formula & symmetry & case & functional & result & observed \\
\hline
ordered Mg$_{0.5}$Cd$_{0.25}$Zn$_{0.25}$Se & Cm, no. 8 & neutral Cd interstitial ($\mathrm{Cd_{i}}$), 32-atom supercell & HISS & theoretical widest gap near the Fermi level 1.238 eV; theoretical gap between filled and empty levels 0.940 eV & - \\
NbMoS3Se & - & As substituting for Se in a sheet, 1 in 6 & HSE06 & theoretical widest gap near the Fermi level 1.263 eV; theoretical gap between filled and empty levels 0.000 eV & - \\
CaF$_2$ (calcium difluoride) & Pnma, no. 62 & Ba incorporated on the Ca sublattice ($\mathrm{Ba_{Ca}}$), x_Ba = 6.25% & HSE06 & theoretical widest gap near the Fermi level 9.585 eV; theoretical gap between filled and empty levels 9.585 eV & undoped CaF2 (Fm-3m): band gap 12.0 eV (approximate value) \\
ordered AgInS$_{1.5}$Se$_{0.5}$ & C2, no. 5 & Ga incorporated on the In sublattice ($\mathrm{Ga_{In}}$), 1/12 substitution & r2SCAN & theoretical widest gap near the Fermi level 0.767 eV; theoretical gap between filled and empty levels 0.767 eV & - \\
Ag1 Na1 O1 & Cmme, no. 67 & Co incorporated on the Ag sublattice ($\mathrm{Co_{Ag}}$), 1/8 substitution & HSE06 & theoretical widest gap near the Fermi level 1.595 eV; theoretical gap between filled and empty levels 1.595 eV; net spin moment of the cell 2 μB; largest spin moment on one atom 2.018 μB & - \\
wurtzite magnesium telluride & - & - & B3LYP & theoretical widest gap near the Fermi level 3.804 eV; theoretical gap between filled and empty levels 3.804 eV & band gap 3.49 eV (β, wurtzite, direct) \\
ordered Mg$_{0.5}$Cd$_{1.5}$SnO$_4$ & Pm, no. 6 & neutral O interstitial ($\mathrm{O_{i}}$), 56-atom supercell & HSE06 & theoretical widest gap near the Fermi level 2.426 eV; theoretical gap between filled and empty levels 2.426 eV & - \\
ordered Mg$_{0.5}$Zn$_{0.5}$MoN$_2$ & P$\bar{3}$m1, no. 164 & - & HSE06 & theoretical widest gap near the Fermi level 1.390 eV; theoretical gap between filled and empty levels 1.390 eV & - \\
LiLa2MoO6 & P21/c & - & HSE06 & theoretical widest gap near the Fermi level 2.172 eV; theoretical gap between filled and empty levels 1.544 eV; largest spin moment on one atom 0.561 μB & - \\
cubic yttrium sesquioxide & Ia$\bar{3}$, no. 206 & - & HSE06 & theoretical widest gap near the Fermi level 5.653 eV; theoretical gap between filled and empty levels 5.653 eV & band gap 5.6 eV (approximate value) \\
Cu1 Hf2 La1 N4 & Cmcm, no. 63 & S incorporated on the N sublattice ($\mathrm{S_{N}}$) (next to 4 Hf), 1/16 substitution & HSE06 & theoretical widest gap near the Fermi level 0.796 eV; theoretical gap between filled and empty levels 0.000 eV & - \\
InGa3P3As & Pm & - & HSE06 & theoretical widest gap near the Fermi level 1.728 eV; theoretical gap between filled and empty levels 1.728 eV & - \\
Bi2 I1 La1 O4 & P4/mmm, no. 123 & Mg incorporated on the Bi sublattice ($\mathrm{Mg_{Bi}}$), 1/8 substitution & HSE06 & theoretical widest gap near the Fermi level 2.303 eV; theoretical gap between filled and empty levels 0.000 eV & - \\
In1 S6 Sc3 & R3, no. 146 & As incorporated on the S sublattice ($\mathrm{As_{S}}$) (site 2 of 2), x_As = 16.7% & HSE06 & theoretical widest gap near the Fermi level 0.654 eV; theoretical gap between filled and empty levels 0.654 eV; net spin moment of the cell 1 μB; largest spin moment on one atom 0.457 μB & - \\
Ba2TlNbO6 & R-3 & Rb substituting for Ba, 1 in 8 & PBEsol & theoretical widest gap near the Fermi level 2.261 eV; theoretical gap between filled and empty levels 0.000 eV & - \\
Ba1 O6 Sc2 Sr2 & I4/mmm, no. 139 & - & PBEsol & theoretical widest gap near the Fermi level 2.031 eV; theoretical gap between filled and empty levels 2.031 eV & - \\